Relaxed structures from a DFT study of these cases:
- H2 adsorbed on hydroxylated monoclinic ZrO2(-111), with 4.5 bridging OH per nm², carrying the product of O-H* + Mo(NtBu)2(NMe2)2 → O-Mo(NtBu)2(NMe2)* + HNMe2
- the reaction Mo(NtBu)2(NMe2)* + H2 → MoH(NtBu)2* + HNMe2 on hydroxylated monoclinic ZrO2(-111), with 4.5 bridging OH per nm², carrying the product of O-H* + Mo(NtBu)2(NMe2)2 → O-Mo(NtBu)2(NMe2)* + HNMe2
- the reaction Mo(NtBu)2(NMe2)* + H2 → MoH(NtBu)(NHtBu)(NMe2)* on hydroxylated monoclinic ZrO2(-111), with 4.5 bridging OH per nm², carrying the product of O-H* + Mo(NtBu)2(NMe2)2 → O-Mo(NtBu)2(NMe2)* + HNMe2

They can include metastable forms and reference structures, such as a clean host or a free molecule. Learned potentials proposed many of the starting structures, and made any amorphous part.

A slab (C10H37MoN3O78Zr36), relaxed in r2SCAN+rVV10 with the first 45 atoms held:
165
Lattice="11.9703 0 0 -4.9808 11.1149 0 0 0 30" pbc="T T F"
H 0.136 2.003 6.001
H 6.455 5.707 6.001
H 0.808 9.414 6
H 7.439 2.711 6.131
H 1.79 6.416 6.131
H -3.862 10.115 6.135
O -0.314 2.757 6.399
O 6.005 6.461 6.4
O 0.357 10.167 6.4
O 7.946 3.331 6.665
O 2.297 7.037 6.664
O -3.355 10.739 6.665
O 10.665 0.424 7.316
O 5.014 4.129 7.315
O -0.636 7.834 7.316
O 4.149 0.677 7.63
O 8.146 0.699 7.563
Zr 9.684 2.355 7.648
O -1.501 4.382 7.631
O 2.496 4.404 7.561
Zr 4.033 6.059 7.648
O -3.155 8.109 7.562
O 4.819 8.087 7.63
Zr -1.617 9.764 7.648
Zr 3.741 2.632 8.046
Zr -1.91 6.337 8.046
Zr 4.411 10.042 8.046
Zr 6.226 0.108 8.101
Zr 0.575 3.813 8.1
Zr 6.894 7.518 8.101
O 1.751 2.014 8.175
O 8.07 5.719 8.178
O 2.42 9.424 8.178
Zr 0.501 0.4 8.405
Zr 6.821 4.106 8.405
Zr 1.17 7.811 8.405
O 5.89 2.14 8.743
O 0.24 5.845 8.743
O 6.559 9.55 8.743
O -0.659 2.231 9.026
O 5.661 5.936 9.027
O 0.01 9.641 9.027
O 8.57 3.07 9.241
O 2.919 6.775 9.241
O -2.731 10.48 9.241
O 3.809 3.025 9.987
O -1.842 6.753 9.967
O 4.466 10.433 10.007
O 6.693 0.204 10.328
O 1.039 3.898 10.304
O 7.342 7.622 10.311
O 6.554 4.004 10.541
O 0.912 7.726 10.545
O 0.249 0.329 10.55
Zr -0.093 5.736 10.829
Zr 5.565 2.021 10.857
Zr 6.208 9.466 10.877
O 4.235 0.474 10.975
O -1.407 4.158 10.963
O 4.911 7.88 11.011
Zr 6.041 6.034 11.118
Zr -0.284 2.346 11.165
Zr 8.627 3.539 11.241
Zr 0.399 9.753 11.164
Zr 2.967 7.296 11.29
Zr -2.676 10.982 11.269
O 9.754 1.721 11.44
O 4.105 5.439 11.442
O -1.551 9.142 11.449
Zr -2.887 7.585 11.549
Zr 2.786 3.867 11.564
Zr 8.436 0.128 11.651
O 8.109 5.577 11.814
O 1.779 1.9 11.899
O 2.44 9.307 11.899
O 7.306 1.981 12.136
O 1.656 5.682 12.082
O -4 9.428 12.114
O -1.203 6.495 12.394
O 4.532 2.887 12.463
O 5.216 10.291 12.52
O 6.155 6.549 13.139
O -0.191 2.919 13.193
O 0.432 10.377 13.15
O 9 3.668 13.364
O 3.387 7.335 13.42
O -2.327 11.11 13.407
O 2.483 3.83 13.696
O -3.204 7.476 13.66
O 8.118 0.062 13.785
O 0.843 7.607 13.802
Zr 7.934 5.469 13.946
Zr 1.546 1.811 14.036
Zr 2.016 9.24 14.117
O 6.557 3.96 14.197
Zr 2.088 5.853 14.228
O 0.264 0.23 14.34
Zr 7.736 2.123 14.322
Zr -1.06 7.011 14.3
Zr -3.5 9.537 14.311
Zr 4.579 3.343 14.397
Zr 5.273 10.734 14.527
Zr 5.136 7.218 14.687
O 9.855 1.608 14.795
Zr -1.337 3.569 14.767
O -1.471 8.936 14.776
Zr -0.601 10.988 14.827
O 5.815 1.618 14.869
O 6.535 8.914 14.859
O 0.249 5.345 14.951
O 4.083 5.377 15.028
O 3.319 1.84 15.134
O -2.272 5.472 15.063
O 3.977 9.065 15.084
O 1.008 10.03 15.648
O 6.879 6.252 15.667
O 0.401 2.653 15.775
O 8.589 3.247 15.989
O 2.274 7.501 16.01
O -2.606 10.568 16.046
H 7.338 6.97 16.114
H 0.913 3.336 16.223
H 1.926 0.211 16.437
H 8.133 4.012 16.357
H 1.43 7.538 16.473
N 4.806 10.567 17.045
H 8.033 0.638 17.09
Mo 3.631 8.822 17.059
H 5.685 4.996 17.209
H 9.53 1.531 17.346
H 6.717 9.721 17.334
N 4.814 7.558 17.442
H 11.613 0.37 17.544
H 0.017 8.717 17.521
C 9.019 0.591 17.562
C 6.108 10.536 17.722
H 4.004 4.999 17.767
H 0.835 11.048 17.886
C 5.037 5.194 18.061
H 7.326 6.71 18.081
N 2.544 9.082 18.398
C 5.19 6.645 18.53
H 8.867 0.496 18.646
H 0.529 7.389 18.615
C 0.228 8.439 18.557
H 5.996 10.414 18.809
H 5.303 4.526 18.884
C 6.65 6.933 18.905
C 0.917 10.815 18.948
H -0.691 8.563 19.133
C 1.327 9.349 19.128
H 6.774 7.976 19.197
H 6.633 0.366 19.402
H -0.049 10.986 19.428
H 3.268 6.655 19.524
H 6.935 6.3 19.749
C 4.311 6.866 19.759
H 4.377 7.896 20.112
H 4.634 6.197 20.558
C 1.554 9.044 20.612
H 1.783 7.99 20.767
H 2.383 9.639 20.999
H 0.655 9.292 21.181
H 5.746 10.024 21.63
H 6.182 9.454 21.817

A slab (C10H35MoN3O78Zr36), relaxed in r2SCAN+rVV10 with the first 45 atoms held:
163
Lattice="11.9703 0 0 -4.9808 11.1149 0 0 0 30" pbc="T T F"
H 0.136 2.003 6.001
H 6.455 5.707 6.001
H 0.808 9.414 6
H 7.439 2.71 6.131
H 1.79 6.416 6.131
H -3.862 10.115 6.135
O -0.314 2.757 6.399
O 6.005 6.461 6.4
O 0.357 10.167 6.4
O 7.946 3.331 6.665
O 2.297 7.037 6.664
O -3.355 10.739 6.665
O 10.665 0.424 7.316
O 5.014 4.129 7.315
O -0.636 7.834 7.316
O 4.15 0.677 7.63
O 8.146 0.699 7.563
Zr 9.684 2.355 7.648
O -1.501 4.382 7.631
O 2.496 4.404 7.561
Zr 4.033 6.059 7.648
O -3.154 8.109 7.562
O 4.819 8.087 7.63
Zr -1.617 9.764 7.648
Zr 3.741 2.632 8.046
Zr -1.91 6.337 8.046
Zr 4.411 10.042 8.046
Zr 6.226 0.108 8.101
Zr 0.575 3.813 8.1
Zr 6.894 7.518 8.101
O 1.75 2.014 8.175
O 8.07 5.719 8.178
O 2.42 9.424 8.178
Zr 0.501 0.4 8.405
Zr 6.821 4.106 8.405
Zr 1.17 7.811 8.405
O 5.89 2.14 8.743
O 0.24 5.845 8.743
O 6.559 9.55 8.743
O -0.659 2.231 9.026
O 5.661 5.936 9.027
O 0.01 9.641 9.027
O 8.57 3.07 9.241
O 2.919 6.775 9.241
O -2.731 10.48 9.24
O 3.809 3.025 9.986
O -1.841 6.754 9.966
O 4.466 10.433 10.007
O 6.693 0.203 10.328
O 1.038 3.897 10.303
O 7.341 7.622 10.311
O 6.554 4.004 10.541
O 0.912 7.726 10.545
O 0.249 0.33 10.55
Zr -0.093 5.735 10.829
Zr 5.564 2.021 10.856
Zr 6.209 9.466 10.876
O 4.235 0.474 10.974
O -1.407 4.158 10.961
O 4.912 7.88 11.014
Zr 6.04 6.034 11.12
Zr -0.285 2.346 11.164
Zr 8.627 3.54 11.241
Zr 0.399 9.752 11.165
Zr 2.966 7.295 11.291
Zr -2.676 10.983 11.269
O 9.753 1.721 11.44
O 4.105 5.439 11.441
O -1.551 9.142 11.45
Zr -2.887 7.586 11.547
Zr 8.435 0.129 11.65
Zr 2.786 3.867 11.562
O 8.107 5.578 11.813
O 1.779 1.901 11.9
O 2.442 9.306 11.901
O 7.306 1.982 12.134
O 1.656 5.681 12.08
O -4.001 9.429 12.114
O -1.207 6.491 12.392
O 4.53 2.886 12.462
O 5.218 10.297 12.518
O 6.15 6.543 13.143
O 0.432 10.38 13.149
O -0.19 2.922 13.194
O 9.003 3.669 13.364
O 3.391 7.327 13.424
O -2.328 11.11 13.408
O 2.487 3.835 13.696
O -3.202 7.479 13.656
O 8.118 0.064 13.783
O 0.839 7.61 13.78
Zr 7.936 5.472 13.944
Zr 1.546 1.813 14.036
Zr 2.012 9.238 14.117
O 6.558 3.959 14.186
Zr 2.088 5.855 14.227
O 0.265 0.233 14.339
Zr 7.735 2.124 14.32
Zr -1.059 7.014 14.296
Zr -3.501 9.537 14.312
Zr 4.581 3.345 14.396
Zr 5.274 10.736 14.521
Zr 5.141 7.217 14.697
O 9.855 1.609 14.799
Zr -1.339 3.569 14.768
O -1.47 8.937 14.779
Zr -0.601 10.992 14.825
O 5.815 1.622 14.87
O 6.529 8.922 14.858
O 0.251 5.355 14.954
O 3.319 1.842 15.132
O 4.082 5.37 15.057
O -2.272 5.474 15.063
O 3.98 9.07 15.08
O 6.88 6.259 15.647
O 1.01 10.04 15.647
O 0.403 2.658 15.775
O 8.584 3.247 15.99
O 2.255 7.528 15.977
O -2.607 10.569 16.047
H 0.914 3.339 16.226
H 7.335 6.889 16.212
H 1.925 0.214 16.435
H 8.125 4.011 16.357
H 1.412 7.555 16.443
Mo 3.617 8.839 17.048
H 8.034 0.64 17.108
N 4.802 10.561 17.069
H 9.533 1.527 17.361
H 5.9 5.012 17.429
N 4.741 7.516 17.432
H -0.008 8.743 17.435
H 6.697 9.685 17.369
H 11.625 0.337 17.56
C 9.02 0.59 17.582
H 3.381 5.236 17.608
C 6.102 10.515 17.748
H 0.803 11.049 17.953
C 6.004 5.582 18.35
H 6.953 6.119 18.319
N 2.508 9.056 18.377
C 4.829 6.542 18.539
H 0.453 7.357 18.481
C 0.176 8.415 18.461
C 3.531 5.728 18.571
H 8.866 0.501 18.666
H 2.677 6.375 18.772
H 5.986 10.407 18.836
H -0.752 8.531 19.024
C 0.884 10.757 19.001
C 1.277 9.279 19.097
H 6.033 4.896 19.199
H 3.592 4.969 19.354
H 6.61 0.272 19.487
H -0.08 10.914 19.491
H 5.956 7.876 19.822
C 5.022 7.311 19.85
H 4.198 8.003 20.015
H 1.742 7.819 20.641
C 1.487 8.877 20.561
H 5.069 6.608 20.685
H 2.294 9.463 21.004
H 0.574 9.058 21.131

A slab (C8H30MoN2O78Zr36), relaxed in r2SCAN+rVV10 with the first 45 atoms held:
155
Lattice="11.9703 0 0 -4.9808 11.1149 0 0 0 30" pbc="T T F"
H 0.136 2.003 6.001
H 6.455 5.707 6.001
H 0.808 9.414 6
H 7.439 2.71 6.131
H 1.79 6.416 6.131
H -3.862 10.115 6.135
O -0.314 2.757 6.399
O 6.005 6.461 6.4
O 0.357 10.167 6.4
O 7.946 3.331 6.665
O 2.297 7.037 6.664
O -3.355 10.739 6.665
O 10.665 0.424 7.316
O 5.014 4.129 7.315
O -0.636 7.834 7.316
O 4.15 0.677 7.63
O 8.146 0.699 7.563
Zr 9.684 2.355 7.648
O -1.501 4.382 7.631
O 2.496 4.404 7.561
Zr 4.033 6.059 7.648
O -3.154 8.109 7.562
O 4.819 8.087 7.63
Zr -1.617 9.764 7.648
Zr 3.741 2.632 8.046
Zr -1.91 6.337 8.046
Zr 4.411 10.042 8.046
Zr 6.226 0.108 8.101
Zr 0.575 3.813 8.1
Zr 6.894 7.518 8.101
O 1.75 2.014 8.175
O 8.07 5.719 8.178
O 2.42 9.424 8.178
Zr 0.501 0.4 8.405
Zr 6.821 4.106 8.405
Zr 1.17 7.811 8.405
O 5.89 2.14 8.743
O 0.24 5.845 8.743
O 6.559 9.55 8.743
O -0.659 2.231 9.026
O 5.661 5.936 9.027
O 0.01 9.641 9.027
O 8.57 3.07 9.241
O 2.919 6.775 9.241
O -2.731 10.48 9.24
O 3.808 3.03 9.988
O -1.844 6.746 9.968
O 4.47 10.429 9.998
O 6.686 0.204 10.318
O 1.036 3.898 10.309
O 7.346 7.614 10.308
O 0.249 0.327 10.55
O 6.554 4.009 10.541
O 0.909 7.722 10.543
Zr -0.093 5.735 10.83
Zr 5.558 2.026 10.857
Zr 6.227 9.454 10.85
O 4.235 0.473 10.979
O -1.409 4.155 10.971
O 4.917 7.882 11.016
Zr 6.038 6.035 11.135
Zr -0.286 2.345 11.169
Zr 8.624 3.539 11.249
Zr 0.396 9.746 11.168
Zr 2.967 7.301 11.289
Zr -2.675 10.98 11.271
O 9.748 1.717 11.435
O -1.551 9.136 11.449
O 4.103 5.448 11.453
Zr 8.412 0.138 11.615
Zr 2.786 3.87 11.568
Zr -2.885 7.577 11.557
O 8.101 5.573 11.835
O 1.781 1.9 11.898
O 2.444 9.306 11.879
O 7.298 1.983 12.126
O 1.664 5.69 12.08
O -3.999 9.419 12.107
O -1.206 6.488 12.393
O 4.537 2.9 12.466
O 5.222 10.298 12.477
O -0.203 2.902 13.199
O 6.135 6.537 13.167
O 0.443 10.371 13.15
O 8.99 3.645 13.379
O -2.314 11.1 13.404
O 3.397 7.385 13.454
O 8.118 0.048 13.734
O 2.482 3.832 13.695
O -3.203 7.47 13.668
O 0.84 7.614 13.773
Zr 1.552 1.808 14.036
Zr 7.924 5.463 13.967
Zr 2.035 9.24 14.118
O 6.565 3.944 14.237
Zr 2.086 5.86 14.228
O 0.272 0.222 14.299
Zr 7.738 2.097 14.336
Zr -1.055 7 14.3
Zr -3.489 9.535 14.313
Zr 4.578 3.345 14.406
Zr 5.281 10.705 14.411
Zr 5.132 7.24 14.731
O 9.857 1.553 14.801
Zr -1.348 3.534 14.787
O -1.463 8.927 14.778
O 6.523 8.926 14.822
Zr -0.589 10.978 14.83
O 5.813 1.598 14.854
O 0.253 5.353 14.949
O 4.077 5.382 15.038
O 3.324 1.839 15.13
O -2.275 5.448 15.066
O 3.988 9.142 15.187
O 1.016 10.008 15.649
O 6.868 6.262 15.683
O 0.412 2.643 15.763
O 8.619 3.172 16.013
O 2.217 7.461 15.976
O -2.61 10.567 16.036
H 0.921 3.301 16.248
H 7.334 6.939 16.184
H 1.919 0.199 16.445
H 8.161 3.926 16.403
H 1.351 7.502 16.399
Mo 3.461 8.754 17.137
H 4.256 10.291 17.32
H 5.699 5.114 17.368
N 4.776 7.625 17.528
H -0.128 9.053 17.71
H 6.056 0.127 17.912
H 4.089 5.083 18.106
H 7.382 6.859 18.072
C 5.138 5.334 18.275
N 2.411 9.034 18.49
C 5.271 6.816 18.645
C 0.04 8.846 18.769
C 6.741 7.187 18.889
H 0.128 7.768 18.923
H 6.846 8.265 19.014
C 1.206 11.067 18.981
H 5.518 4.72 19.094
H 7.098 0.458 19.304
H -0.825 9.203 19.332
C 1.31 9.562 19.252
H 5.337 0.371 19.525
H 7.093 6.693 19.797
H 3.425 6.856 19.782
C 4.479 7.094 19.922
H 4.552 8.145 20.205
H 4.874 6.48 20.733
C 1.547 9.294 20.74
H 1.619 8.223 20.935
H 2.473 9.769 21.069
H 0.721 9.699 21.328

A slab (C8H30MoN2O78Zr36), relaxed in r2SCAN+rVV10 with the first 45 atoms held:
155
Lattice="11.9703 0 0 -4.9808 11.1149 0 0 0 30" pbc="T T F"
H 0.136 2.003 6.001
H 6.455 5.707 6.001
H 0.808 9.414 6
H 7.439 2.71 6.131
H 1.79 6.416 6.131
H -3.862 10.115 6.135
O -0.314 2.757 6.399
O 6.005 6.461 6.4
O 0.357 10.167 6.4
O 7.946 3.331 6.665
O 2.297 7.037 6.664
O -3.355 10.739 6.665
O 10.665 0.424 7.316
O 5.014 4.129 7.315
O -0.636 7.834 7.316
O 4.15 0.677 7.63
O 8.146 0.699 7.563
Zr 9.684 2.355 7.648
O -1.501 4.382 7.631
O 2.496 4.404 7.561
Zr 4.033 6.059 7.648
O -3.154 8.109 7.562
O 4.819 8.087 7.63
Zr -1.617 9.764 7.648
Zr 3.741 2.632 8.046
Zr -1.91 6.337 8.046
Zr 4.411 10.042 8.046
Zr 6.226 0.108 8.101
Zr 0.575 3.813 8.1
Zr 6.894 7.518 8.101
O 1.75 2.014 8.175
O 8.07 5.719 8.178
O 2.42 9.424 8.178
Zr 0.501 0.4 8.405
Zr 6.821 4.106 8.405
Zr 1.17 7.811 8.405
O 5.89 2.14 8.743
O 0.24 5.845 8.743
O 6.559 9.55 8.743
O -0.659 2.231 9.026
O 5.661 5.936 9.027
O 0.01 9.641 9.027
O 8.57 3.07 9.241
O 2.919 6.775 9.241
O -2.731 10.48 9.24
O 3.808 3.03 9.988
O -1.844 6.746 9.968
O 4.469 10.429 9.998
O 6.686 0.204 10.319
O 1.036 3.899 10.309
O 7.346 7.614 10.308
O 0.249 0.327 10.55
O 6.554 4.009 10.542
O 0.909 7.722 10.543
Zr -0.093 5.735 10.829
Zr 5.558 2.026 10.857
Zr 6.227 9.454 10.85
O 4.236 0.473 10.979
O -1.409 4.155 10.971
O 4.917 7.882 11.017
Zr 6.038 6.035 11.135
Zr -0.286 2.345 11.169
Zr 8.624 3.539 11.248
Zr 0.395 9.746 11.168
Zr 2.967 7.3 11.29
Zr -2.675 10.981 11.272
O 9.748 1.717 11.435
O -1.551 9.136 11.449
O 4.103 5.448 11.453
Zr 8.412 0.138 11.615
Zr 2.786 3.87 11.569
Zr -2.885 7.577 11.556
O 8.1 5.573 11.834
O 1.781 1.9 11.898
O 2.444 9.305 11.879
O 7.298 1.983 12.126
O 1.664 5.689 12.08
O -3.999 9.42 12.106
O -1.207 6.488 12.393
O 4.537 2.9 12.466
O 5.222 10.298 12.477
O -0.203 2.901 13.199
O 6.134 6.535 13.168
O 0.442 10.37 13.151
O 8.99 3.645 13.379
O -2.314 11.1 13.404
O 3.396 7.384 13.454
O 8.117 0.048 13.734
O 2.482 3.832 13.695
O -3.203 7.47 13.668
O 0.839 7.613 13.775
Zr 1.552 1.808 14.036
Zr 7.923 5.463 13.967
Zr 2.035 9.239 14.117
O 6.565 3.944 14.24
Zr 2.084 5.859 14.229
O 0.272 0.221 14.299
Zr 7.739 2.097 14.336
Zr -1.057 7 14.299
Zr -3.489 9.535 14.313
Zr 4.578 3.345 14.406
Zr 5.282 10.705 14.411
Zr 5.132 7.239 14.732
O 9.857 1.552 14.799
Zr -1.348 3.535 14.787
O -1.464 8.926 14.778
O 6.522 8.925 14.822
Zr -0.589 10.977 14.83
O 5.814 1.597 14.854
O 0.251 5.349 14.946
O 4.076 5.382 15.04
O 3.324 1.839 15.131
O -2.276 5.448 15.067
O 3.988 9.142 15.184
O 1.016 10.007 15.65
O 6.869 6.263 15.683
O 0.411 2.642 15.763
O 8.622 3.172 16.013
O 2.212 7.465 15.978
O -2.61 10.567 16.037
H 7.338 6.937 16.185
H 0.921 3.297 16.251
H 1.919 0.2 16.444
H 8.166 3.927 16.402
H 1.342 7.523 16.389
Mo 3.462 8.757 17.133
H 4.269 10.289 17.311
H 5.73 5.116 17.362
N 4.77 7.619 17.521
H -0.127 9.096 17.759
H 6.085 0.158 17.909
H 4.109 5.066 18.073
H 7.378 6.897 18.077
C 5.152 5.328 18.26
N 2.425 9.053 18.493
C 5.265 6.81 18.638
C 0.057 8.904 18.818
C 6.727 7.198 18.897
H 0.133 7.826 18.986
H 6.813 8.276 19.041
C 1.258 11.11 18.976
H 5.525 4.714 19.084
H 7.164 0.492 19.271
C 1.346 9.607 19.266
H -0.792 9.282 19.39
H 5.408 0.435 19.534
H 7.083 6.694 19.798
H 3.409 6.815 19.759
C 4.458 7.07 19.909
H 4.511 8.12 20.198
H 4.855 6.459 20.722
C 1.607 9.357 20.754
H 1.675 8.288 20.961
H 2.543 9.828 21.06
H 0.796 9.777 21.351
